Simulation summary

* Si(100)-(2×1) with a monolayer of hydrogen (one H on every dimerized Si), reaction Si-H* + SiHCl3 → Si-Cl* + SiH2Cl2 (ligand's swap with surface hydrogen), 1.18 nm² cell: r²SCAN+rVV10 (remark: not checked against measurements) adsorption energy E_ads of the reactant (negative = exothermic) -0.31 eV, ΔE from infinitely separated reactants to infinitely separated products 0.03 eV, ΔE_rxn from separated reactants to products still adsorbed on the surface -0.24 eV, desorption energy of the gas-phase product 0.26 eV
* α-cristobalite SiO₂(101) surface with 4.9 single silanols/nm², etch step (*O)TiF3 + HF(g) → *OH + TiF4(g) (HF breaking the last Ti-O back bond; once the site has reacted with 2 HF; Ti in place of the reacting Si atom; the site also has a dative bond to *OH), 1.63 nm² cell: HSE06-D3(BJ)//r²SCAN+rVV10 with a ωB97M-V cluster correction (remark: not checked against measurements) adsorption energy E_ads before reaction (negative = exothermic) -0.51 eV, relative energy of the separated products (separated reactants = 0) 0.53 eV, E(adsorbed products) − E(separated reactants) -0.12 eV